DFT results

When tricarbonyl(trimethylenemethane)ruthenium adsorbed on a full inhibitor layer of butylphosphonic acid (bound by BuPO3H2 + OH* → PC4H10O3* + H2O; 5.6 per nm²), less one molecule per cell, on Cu<sub>2</sub>O(100) model of the Cu native oxide, with 5.6 bridging OH sites per nm² (supercell area of 1.43 nm²) is calculated with transition-state theory on rev-vdW-DF2//r2SCAN+rVV10 (remark: not checked against measurements; the reference layer relaxed to a lower form; with estimated vibrations), the log10(k<sub>des</sub>/s⁻¹) for molecular desorption at 150 °C is 12.4. When tetrakis(dimethylamido)hafnium adsorbed on a full inhibitor layer of butylphosphonic acid (bound by BuPO3H2 + OH* → PC4H10O3* + H2O; 0.7 per nm²) on methylated a-SiO<sub>2</sub> (SiOCH model) with 2.8 Si-CH<sub>3</sub> and 1.4 OH per nm² (supercell area of 1.45 nm²) is calculated with transition-state theory on rev-vdW-DF2//r2SCAN+rVV10 (remark: not checked against measurements; one patch of a glass that a learned potential made; the slab may have a lower form; with estimated vibrations), the log10(k<sub>des</sub>/s⁻¹) for molecular desorption at 150 °C is 12.2. We ran transition-state theory on r2SCAN+rVV10 on tetrakis(ethylmethylamido)hafnium adsorbed on a full inhibitor layer of aniline (bound by aniline + OH* → C6H6N* + H2O; 4.2 per nm²) on amorphous HfO2 with 6.7 OH per nm² (1.19 nm² cell) (remark: not checked against measurements; crowded by its periodic images; one patch of a glass that a learned potential made; with estimated vibrations) and found that its log10(k<sub>des</sub>/s⁻¹) for molecular desorption at 150 °C is 11.9. We ran transition-state theory on optB88-vdW//r2SCAN+rVV10 on GeH4 adsorbed on Si(110), with one H on each top Si atom (1.25 nm² cell) (remark: not checked against measurements) and found that its log10(k<sub>des</sub>/s⁻¹) for molecular desorption at 150 °C is 12.4, its log10(k<sub>des</sub>/s⁻¹) for molecular desorption at 250 °C is 12.6, its log10(k<sub>des</sub>/s⁻¹) for molecular desorption at 350 °C is 12.8 and its log10(k<sub>des</sub>/s⁻¹) for molecular desorption at 450 °C is 12.8. When bis(ethylcyclopentadienyl)ruthenium adsorbed on a full inhibitor layer of butanethiol (bound by BuSH → C4H9S* + ½ H2; 6.1 per nm²) on bare Cu(111) slab (supercell area of 1.48 nm²) is calculated with transition-state theory on optB88-vdW//r2SCAN+rVV10 (remark: not checked against measurements; with estimated vibrations), the log10(k<sub>des</sub>/s⁻¹) for molecular desorption at 150 °C is 11.8. When HfCl4 adsorbed on a full inhibitor layer of trichloro(propyl)silane (bound by Si(nPr)Cl3 + H* → SiC3H7Cl2* + HCl; 2.6 per nm²), less one molecule per cell, on amorphous Si3N4 with 4.3 NH2 and 4.3 NH per nm² (1.16 nm² cell) is calculated with transition-state theory on ωB97M-V//r2SCAN+rVV10 (remark: not checked against measurements; one patch of a glass that a learned potential made; the slab has a lower form; with estimated vibrations), the log10(k<sub>des</sub>/s⁻¹) for molecular desorption at 150 °C is 11.4 and the log10(k<sub>des</sub>/s⁻¹) for molecular desorption at 250 °C is 12.8. When dicarbonyl(methylcyclopentadienyl)(nitrosyl)molybdenum adsorbed on a full inhibitor layer of butanethiol (bound by BuSH → C4H9S* + ½ H2; 5.6 per nm²), less one molecule per cell, on pristine TiN(100) (supercell area of 1.78 nm²) is calculated with transition-state theory on optB88-vdW//r2SCAN+rVV10 (remark: not checked against measurements; the reference layer relaxed to a lower form; with estimated vibrations), the log10(k<sub>des</sub>/s⁻¹) for molecular desorption at 150 °C is 10.3, the log10(k<sub>des</sub>/s⁻¹) for molecular desorption at 250 °C is 11.8 and the log10(k<sub>des</sub>/s⁻¹) for molecular desorption at 350 °C is 12.7. We ran transition-state theory on r2SCAN+rVV10 on tetrakis(ethylmethylamido)hafnium adsorbed on a full inhibitor layer of ethanol (bound by EtOH → C2H5O* + ½ H2; 5.7 per nm²), less one molecule per cell, on bare Ru(0001) slab (supercell area of 1.57 nm²) (remark: not checked against measurements; with estimated vibrations) and found that its log10(k<sub>des</sub>/s⁻¹) for molecular desorption at 150 °C is 12.3. When tetrakis(tert-butoxo)hafnium adsorbed on amorphous MoO<sub>3</sub> with 4.1 OH/nm² (model of the native oxide on Mo) (supercell area of 1.46 nm²) is calculated with transition-state theory on HSE06-D3(BJ)//r2SCAN+rVV10 (remark: not checked against measurements; one patch of a glass that a learned potential made), the log10(k<sub>des</sub>/s⁻¹) for molecular desorption at 150 °C is 11.5. We ran transition-state theory on optB88-vdW//r2SCAN+rVV10 on Mo(CO)6 adsorbed on a full inhibitor layer of butylamine (bound by BuNH2 → C4H10N* + ½ H2; 5.9 per nm²) on bare Mo(110) (1.54 nm² cell) (remark: not checked against measurements; with estimated vibrations) and found that its log10(k<sub>des</sub>/s⁻¹) for molecular desorption at 150 °C is 11.8 and its log10(k<sub>des</sub>/s⁻¹) for molecular desorption at 250 °C is 12.7. When bis(tert-butylimido)bis(dimethylamido)molybdenum adsorbed on a full inhibitor layer of acetylacetone (enol) (bound by Hacac + OH* → C5H7O2* + H2O; 3.6 per nm²) on amorphous Al<sub>2</sub>O<sub>3</sub> surface bearing 7.2 OH groups per nm² (supercell area of 1.11 nm²) is calculated with transition-state theory on ωB97M-V//r2SCAN+rVV10 (remark: not checked against measurements; crowded by its periodic images; one patch of a glass that a learned potential made; the slab has a lower form; with estimated vibrations), the log10(k<sub>des</sub>/s⁻¹) for molecular desorption at 150 °C is 10.2 and the log10(k<sub>des</sub>/s⁻¹) for molecular desorption at 250 °C is 12.0. When bis(ethylcyclopentadienyl)ruthenium adsorbed on a full inhibitor layer of bis(dimethylamino)dimethylsilane (bound by SiMe2(NMe2)2 + H* → SiC4H12N* + C2H7N; 3.1 per nm²) on amorphous Ta<sub>2</sub>O<sub>5</sub> surface bearing 4.7 OH groups per nm² (supercell area of 1.27 nm²) is calculated with transition-state theory on HSE06-D3(BJ)//r2SCAN+rVV10 (remark: not checked against measurements; one patch of a glass that a learned potential made; the slab has a lower form; with estimated vibrations), the log10(k<sub>des</sub>/s⁻¹) for molecular desorption at 150 °C is 11.7 and the log10(k<sub>des</sub>/s⁻¹) for molecular desorption at 250 °C is 13.0. We ran transition-state theory on optB88-vdW//r2SCAN+rVV10 on (cyclopentadienyl)tris(dimethylamido)hafnium adsorbed on a full inhibitor layer of methanethiol (bound by MeSH → CH3S* + ½ H2; 8.1 per nm²), less one molecule per cell, on bare W(110) slab (supercell area of 1.48 nm²) (remark: not checked against measurements; the reference layer relaxed to a lower form; with estimated vibrations) and found that its log10(k<sub>des</sub>/s⁻¹) for molecular desorption at 150 °C is 10.0, its log10(k<sub>des</sub>/s⁻¹) for molecular desorption at 250 °C is 11.8 and its log10(k<sub>des</sub>/s⁻¹) for molecular desorption at 350 °C is 13.0. We ran transition-state theory on rev-vdW-DF2//r2SCAN+rVV10 on Si3H8 adsorbed on NH<sub>2</sub>/OH/NH-terminated amorphous Si<sub>2</sub>N<sub>2</sub>O (1.7, 3.4 and 3.4 groups/nm², respectively) (supercell area of 1.18 nm²) (remark: not checked against measurements; one patch of a glass that a learned potential made; the slab has a lower form) and found that its log10(k<sub>des</sub>/s⁻¹) for molecular desorption at 150 °C is 12.4. When H2 adsorbed on a full inhibitor layer of (dimethylamino)trimethylsilane (bound by SiMe3(NMe2) + H* → SiC3H9* + C2H7N; 3.0 per nm²) on hydroxylated monoclinic ZrO<sub>2</sub> (-111) surface with a bridging OH density of 4.5 nm⁻² (supercell area of 1.33 nm²) is calculated with transition-state theory on HSE06-D3(BJ)//r2SCAN+rVV10 (remark: r2SCAN+rVV10 missed its lab check on layers' densities and losses), the log10(k<sub>des</sub>/s⁻¹) for molecular desorption at 150 °C is 11.3, the log10(k<sub>des</sub>/s⁻¹) for molecular desorption at 250 °C is 11.2, the log10(k<sub>des</sub>/s⁻¹) for molecular desorption at 350 °C is 11.2 and the log10(k<sub>des</sub>/s⁻¹) for molecular desorption at 450 °C is 11.1. When tricarbonyl(trimethylenemethane)ruthenium adsorbed on a full inhibitor layer of acetic acid (bound by AcOH + OH* → C2H3O2* + H2O; 5.7 per nm²) on wurtzite CoO(0001) with 5.7 bridging OH per nm² (a model of cobalt's native oxide) (1.40 nm² cell) is calculated with transition-state theory on optB88-vdW//r2SCAN+rVV10 (remark: not checked against measurements; this method nearly closes the oxide's gap; with estimated vibrations), the log10(k<sub>des</sub>/s⁻¹) for molecular desorption at 150 °C is 12.2.